Computed values

formula  space group  case  theory  remark  Fermi contact term for ⁶⁹Ga [MHz]  Ga-69 dipolar hyperfine constant A$_{dip}$ (A∥ = A$_{iso}$ + 2A_dip) [MHz]
zinc-blende GaP  F-43m  Hf on Ga's site, charge 0, spin 1/2, about D2 symmetry, nucleus: Ga with 4 P at 2.35 to 2.36 Å, 3.9 Å from the atom with the most spin, mean of 4 alike, the lower in isotropic coupling's size of 2 such  r2SCAN on HSE06 geometries  the isotropic part lacks core polarization; in a test radical the isotropic part was over 25% off the all-electron value  53.3  0.94
zinc-blende GaAs  F-43m  Mg on Ga's site next to interstitial H, charge -1, spin 1/2, about Cs symmetry, nucleus: Ga with 4 As at 2.46 to 2.57 Å, 4.21 Å from the atom with the most spin  DD-PBE0 on HSE06 geometries  this charge is never the stable one; not fully relaxed; the isotropic part lacks core polarization  1282  37.6